Q: What does r2SCAN meta-GGA give for ScAu6Zn5 in No. 65?
A: The states at the Fermi level per eV per atom of its element (Sc 3d) is 0.86, the states at the Fermi level per eV per atom of its element (Au 5d) is 0.065 and the states at the Fermi level per eV per atom of its element (Zn 3d) is 0.006.